{"compound": "4H-SiC", "system": "(Al_Si–F_i) defect complex, 4H polytype, charge -1, spin 1/2, on the hexagonal site of Si, about C1 symmetry, nucleus: C with 3 Si at 1.85 to 1.87 Å and 1 Al at 1.94 Å, 3.4 Å from the atom with the most spin", "method": "r2SCAN on HSE06 geometries", "remark": "this charge is never the stable one; in a test radical the isotropic part was over 25% off the all-electron value", "carbon-13 contact hyperfine coupling [MHz]": 13.2, "¹³C anisotropic hyperfine parameter b (A∥ = a + 2b) [MHz]": 4.06}
{"compound": "C", "space_group": "Fd-3m, no. 227", "system": "(Mg_C–N_C) defect complex, charge 0, spin 1/2, about Cs symmetry, nucleus: C with 4 C at 1.52 to 1.55 Å, 2.3 Å from the atom with the most spin, mean of 2 alike", "method": "PBEsol on HSE06 geometries", "remark": "not a gapped ground state in this method", "carbon-13 contact hyperfine coupling [MHz]": 21.0, "¹³C anisotropic hyperfine parameter b (A∥ = a + 2b) [MHz]": 4.08, "spin density integrated over the atom's Voronoi cell [electrons]": 0.031}
{"compound": "ferroelectric orthorhombic HfO2", "system": "(C_O–F_O) defect complex, charge 0, spin 1/2, on the O site with 3 Hf at a mean 2.10 Å and the O site with 4 Hf at a mean 2.18 Å, about C1 symmetry, nucleus: C with 4 Hf at 2.14 to 2.23 Å, part of the defect and with the most spin", "method": "r2SCAN on HSE06 geometries", "remark": "this charge is never the stable one; the electron may be partly the host's own; in a test radical the isotropic part was over 25% off the all-electron value", "carbon-13 contact hyperfine coupling [MHz]": 81.3, "¹³C anisotropic hyperfine parameter b (A∥ = a + 2b) [MHz]": 60.2}